First-principles data

Q: What does r2SCAN + SOC give for electrons as charge carriers in tetragonal zirconium oxide (ZrO₂) (P4₂/nmc)?
A: The maximum S²σ/τ at 300 K is 4.5 ×10¹⁰ W/(m K² s), the maximum S²σ/τ at 600 K is 22 ×10¹⁰ W/(m K² s) and the maximum S²σ/τ at 900 K is 45 ×10¹⁰ W/(m K² s).

Task: estimate the r2SCAN + SOC result for holes in Na2UF8 (I4/mmm) (remark: The holes are so heavy that they may hop rather than move in bands, which the calculation assumes).
Answer: maximum S²σ/τ at 300 K 7.6 ×10¹⁰ W/(m K² s), maximum S²σ/τ at 600 K 12 ×10¹⁰ W/(m K² s) and maximum S²σ/τ at 900 K 12 ×10¹⁰ W/(m K² s)